Crystal; Space group; System; Theory; Remark; Result
rearranged form of fluorinated monoclinic ZrO2(-111), with F, after adsorbing 6.0 HF per nm²; -; removal of one surface atom as H2O(g), 1.33 nm² cell; RPBE//r2SCAN+rVV10; "not checked against measurements; a rebuilt layer, which a real surface needn't reach; an upper bound"; removal energy (at the easiest site found, with any ligands taken from the surface) 0.93 eV
nonpolar orthorhombic Pbcn polymorph of HfO2; -; +2% biaxial strain relative to the polar phase's (101) plane, lowest-energy orientation for this phase; HSE06 on r2SCAN+rVV10 geometries; not checked against measurements; energy relative to the polar Pca21 film 3.0 meV per formula unit
H atom adsorbed on Ru(0001) at a CO precoverage of 7.5 nm⁻²; -; slab cell with a surface area of 1.59 nm²; optB88-vdW//rev-vdW-DF2; the same calculation in rev-vdW-DF2 missed its lab check on clean surfaces; formation energy (against H2(g)) -0.44 eV
gas-phase reaction Hf(CH3)2Cp2 + HOSiH2OSiH2OH → Hf(OSiH2OSiH2OH)(CH3)2Cp + CpH; -; "second reactant: a molecular model of a pair of neighbouring silanols; surface modeled: silica"; PBE0-D3(BJ)//ωB97X-D3(BJ); "not checked against measurements; a proton relay through the neighboring OH wasn't searched, and can be far lower; another of the model's groups binds in the highest saddle, which may lie too low; part of the path wasn't followed, so the barrier may be higher"; activation enthalpy at 298 K (from separated reactants, singlet path) 32.9 kJ/mol
the reaction TiCpCl3* → TiCpCl2* + Cl* on Al-terminated Al3Ti(110); -; -; harmonic transition-state theory on rev-vdW-DF2; this method missed its lab check on barriers; "log10 of the forward rate constant in s⁻¹ (200 °C) 9.0; log10 of the forward rate constant in s⁻¹ (300 °C) 9.5; log10 of the forward rate constant in s⁻¹ (400 °C) 9.9; log10 of the backward rate constant in s⁻¹ (300 °C, per site at unit coverages) 2.7; log10 of the reaction probability per collision from the gas (300 °C) -0.2"
reaction Cu(CH3N(CH3)CH2C(CH3)O)(dmap)* → Cu(dmap)* + CH3N(CH3)CH2C(CH3)O* on Cu(111); -; dmap: 1-dimethylamino-2-propoxide; RPBE//rev-vdW-DF2; no saddle was found on the path; energy of the proposed path's top above the adsorbed reactant 0.37 eV
TaN (tantalum(III) nitride); P-6m2; structure type WC, uniaxial strain ⊥ (0001), laterally clamped; DFT-r2SCAN; past the first instability in r2SCAN; "in-plane normal stress (along [2-1-10], at the highest stress, positive in tension) 9.22 GPa; in-plane normal stress (perpendicular to [2-1-10] in the plane, at the highest stress, positive in tension) 9.22 GPa; shortest Ta-N distance (among the unstrained crystal's neighbours, at the highest stress) 2.56 Å; longest Ta-N distance (among the unstrained crystal's neighbours, at the highest stress) 2.56 Å"
solid In(C9H19N2)2Cl (C9H19N2 has SMILES CCC(=NC(C)C)[N-]C(C)C); -; hypothetical molecular crystal, C2/c, primitive cell containing 2 f.u., structure prototype: the Al analog; rev-vdW-DF2; -; "density 1.342 g/cm³; lattice constant along the unique axis 8.199 Å"